{"formula": "Hf4ZrTiS2Se10", "sg": "P1", "xc": "HSE06+D3", "average nearest-neighbor distance around Zr (CN = 6) [angstrom]": 2.673}
{"formula": "(0 0 1) KGeTe3 surface", "sg": "P-1, no. 2", "case": "19.6 Å thick", "xc": "r2SCAN", "calculated band gap [eV]": 0.32}
{"formula": "MgPb2SnSe4", "sg": "C2/m, no. 12", "xc": "PBEsol", "remark": "without LO-TO splitting", "maximum zone-center phonon frequency (no LO-TO splitting) [cm-1]": 198}
{"formula": "CdSnWO6", "sg": "P42nm, no. 102", "case": "neutral O vacancy (V_O) (3-fold site), 36-atom supercell", "xc": "r²SCAN+D3(BJ)-ATM", "calculated largest gap near EF [eV]": 1.364, "calculated E_LUMO − E_HOMO [eV]": 1.364}
{"formula": "V6WGe", "sg": "Pm-3, no. 200", "case": "neutral Ge vacancy (Vac_Ge), 32-atom supercell, referenced to the pure elements", "xc": "HSE06", "remark": "doubtful: it includes the strain energy of another functional's geometry", "formation energy [eV]": 5.50}
{"formula": "NiAu2Zn", "sg": "P4/mmm", "xc": "r2SCAN", "remark": "doubtful", "density of states N(E) averaged over approximately EF ± 0.4 eV [states/eV per atom]": 0.425}
{"formula": "MnV2S6", "sg": "C2/m", "case": "sheet, 1 layer", "xc": "LDA", "net spin moment [μB per atom]": 0.00}
{"formula": "Ga5AlAs5Sb", "sg": "Pm, no. 6", "xc": "HSE06", "calculated largest gap near EF [eV]": 1.071, "calculated E_LUMO − E_HOMO [eV]": 1.071}
{"formula": "SrCaCr2O8", "sg": "C2/m, no. 12", "xc": "SCAN", "remark": "doubtful: it includes the strain energy of another functional's geometry", "formation energy from the elements [eV atom⁻¹]": -2.50}
{"formula": "Ca2MnI6", "sg": "P-31m, no. 162", "case": "free-standing 2D crystal, layer count 2", "xc": "HSE06", "largest local spin magnetic moment μ_spin [Bohr magnetons]": 4.554}
{"formula": "alpha-Sn", "sg": "Fd-3m", "case": "Lu substituting for Sn, 12.5% Lu", "xc": "HISS", "density of states N(E) averaged over approximately EF ± 0.4 eV [states/eV per atom]": 0.637}
{"formula": "(1 0 0) CoAlGe surface", "sg": "P4/nmm, no. 129", "case": "7.8 Å thick", "xc": "r2SCAN", "specific surface energy [J/m²]": 1.63}
{"formula": "In2B2As3Sb", "sg": "Cm, no. 8", "xc": "r²SCAN+SOC", "density of states N(E) averaged over approximately EF ± 0.2 eV [states/eV per atom]": 0.105}
{"formula": "Al3Ga3S6TeSe2", "sg": "Cm, no. 8", "xc": "HSE06", "calculated band gap [eV]": 1.60}
{"formula": "CaFAt", "sg": "P4/nmm, no. 129", "case": "free-standing 2D crystal, layer count 3", "xc": "HSEsol", "electron affinity (EA) [eV]": 2.49}
{"formula": "(1 1 0) Pb4SSe2Te surface", "sg": "P4/mmm, no. 123", "case": "12.3 Å thick", "xc": "HISS+SOC", "calculated band gap [eV]": 1.00}
{"formula": "WPd2", "sg": "Immm, no. 71", "case": "neutral W vacancy (V_W), 27-atom simulation cell, Pd-rich chemical potentials", "xc": "HSE06", "remark": "doubtful: it includes the strain energy of another functional's geometry", "formation energy [eV]": 1.52}
{"formula": "V3GaN", "sg": "Cmcm, no. 63", "xc": "SCAN", "density of states N(E) averaged over approximately EF ± 0.4 eV [states/eV per atom]": 0.713}
{"formula": "RuOsSe4", "sg": "P2/m, no. 10", "xc": "PBEsol", "calculated largest gap near EF [eV]": 0.462, "calculated E_LUMO − E_HOMO [eV]": 0.462}
{"formula": "InGa2As3", "sg": "Pmm2, no. 25", "case": "neutral Ga antisite on the In site (Ga_In), 24-atom supercell, referenced to the pure elements", "xc": "LDA", "remark": "doubtful: it includes the strain energy of another functional's geometry", "formation energy [eV]": -0.11}
{"formula": "ordered IrGa0.2Al0.8", "sg": "P4/mmm, no. 123", "case": "neutral Ir vacancy (V_Ir) (site 1 of 3), 40-atom supercell", "xc": "HSE06", "density of states N(E) averaged over approximately EF ± 0.4 eV [states/eV per atom]": 0.148}
{"formula": "(0 1 0) Sc3Mn2PdGe3 surface", "sg": "Amm2, no. 38", "case": "5.6 Å thick", "xc": "PBEsol", "remark": "not the ground state", "density of states N(E) averaged over approximately EF ± 0.2 eV [states/eV per atom]": 0.903, "DOS spin polarization near EF [%]": -8.58, "largest local spin magnetic moment μ_spin [Bohr magnetons]": 3.213}
{"formula": "(1 0 0) LuAu4 surface", "sg": "I4/m, no. 87", "case": "9.9 Å thick", "xc": "PBEsol", "density of states N(E) averaged over approximately EF ± 0.2 eV [states/eV per atom]": 0.370}
{"formula": "CdAs2", "sg": "I4122, no. 98", "case": "substitutional Fe on the As site (Fe_As), 1 in every 16 substituted", "xc": "HSE06", "calculated largest gap near EF [eV]": 0.920, "calculated E_LUMO − E_HOMO [eV]": 0.920, "total spin moment per cell [Bohr magnetons]": 3, "largest local spin magnetic moment μ_spin [Bohr magnetons]": 3.073, "measured": "undoped CdAs2 (tetragonal, I4122): band gap 1.0 eV"}